{"formula": "Zr2GeTe", "sg": "P63/mmc", "case": "spin-orbit: if heavy", "xc": "derived from the Boltzmann equation for a metal (on r2SCAN's electron-phonon coupling, with PBEsol's spin-orbit correction)", "density × phonon-limited electrical resistivity at room temperature [μΩ cm g/cm³]": 234.6}